Computed values

| Compound | Symmetry | System | Method | a [angstrom] | Unit-cell edge length c [angstrom] | Doped-site bond distance d_avg, averaged over the 3 nearest neighbours [angstrom] | Change in average atomic volume [%] |
|---|---|---|---|---|---|---|---|
| ZrSn3Se8 | P-3m1, trigonal | substitutional I on the Se site (next to 3 Sn), 12.5% I | r2SCAN+D3(BJ) | 7.758 | 6.464 | 3.064 | 7.089 |